Calculated properties

| Formula | Space group | Functional | Formation energy [eV per atom] |
|---|---|---|---|
| orthorhombic sodium copper tantalum selenide (Na₂CuTaSe₄) | Pma2 | HSE06 hybrid DFT | -0.95 |